DFT results

crystal & space group & case & experiment & theory & remark & result \\
\hline
intermetallic YFe2Al2 & I4/mmm & in the ferromagnetic phase & - & hybrid DFT (HSE06) & doubtful: the cell isn't fully relaxed & volume 18.2 A^3/atom \\
zincblende MgSe & - & - & MgSe (phase not stated): refractive index = 2.48 (at 589 nm) & mBJ & - & threshold energy for strong absorption (10 per micrometer) 5.048 eV; R at 589 nm 12.12 %; real refractive index (589 nm) 2.068; optical extinction coefficient at a wavelength of 589 nm 0.000; real refractive index (193 nm) 2.906; optical extinction coefficient at a wavelength of 193 nm 1.871 \\
silver mercury indium telluride AgHgInTe3 & Cm & - & - & DFT (r2SCAN) & - & calculated band-gap energy 0.00 eV \\
intermetallic TaFePt2 & I4/mmm & up-up-down spin configuration & - & DFT (r2SCAN) & - & calculated band-gap energy 0.00 eV \\
rubidium silver zirconium selenide Rb2Ag2ZrSe4 & C222 & at a pressure of 1 GPa & - & DFT (r2SCAN) & - & median optical transition energy E_med 5.382 eV \\
Na2LaReN4 & I-4 & - & - & mBJ & - & CBM effective mass 1.31 m0 \\
intermetallic Cr3Co & Pm-3n & - & - & DFT (PBEsol) & - & volume 10.9 A^3/atom \\
Mg2TiO4 & I4/mmm & - & Mg2TiO4 (Fd-3m): formation enthalpy = -2164 kJ/mol (298 K) & DFT (PBEsol) & - & ΔEf -2.62 eV atom⁻¹ \\
BiOF & R-3m & - & BiOF (matlockite (PbFCl) type, P4/nmm): band gap = 3.6 eV & optB88-vdW+U & - & calculated band-gap energy 3.07 eV \\
C5H6N2O5 & P-1 & - & - & HSE06+D3 & - & calculated band-gap energy 3.73 eV \\
HfMo5 & Cmmm & - & - & PBEsol+DMFT & - & calculated band-gap energy 0.00 eV \\
Co4Ge2Hf2Si2Zr & Immm & - & - & DFT (PBEsol) & - & wavenumber of the lowest-lying optical phonon at the Brillouin zone centre (negative if imaginary) 87.69 cm-1 \\
B3GaN2P2 & - & 2D form, uniaxial ΔL/L0 = +1% along the in-plane direction orthogonal to a shortest lattice vector & - & DFT (r2SCAN) & doubtful & E_vac − E_CBM 3.42 eV \\
Mg3Zn4Te7 & Cm & - & - & BEEF-vdW & doubtful: it includes the strain energy of another functional's geometry & ΔEf -0.64 eV atom⁻¹ \\
Ge2Si7Sn3 & P3m1 & under biaxial strain of -2% in the (11-20) plane & - & GFN1-xTB (tight binding) & - & volume 24.2 A^3/atom \\
lithium tantalum selenide LiTaSe3 & Pnma & - & - & DFT (PBEsol) & - & wavenumber of the lowest-lying optical phonon at the Brillouin zone centre (negative if imaginary) -140.1 cm-1 \\